{"formula": "Mg₄Mn₅Te₃O₁₈", "sg": "C2/c", "xc": "r2SCAN+U", "compression modulus [GPa]": 117}
{"formula": "NaCuTe₂", "sg": "P2₁/c", "xc": "DFT-r2SCAN", "compression modulus [GPa]": 23}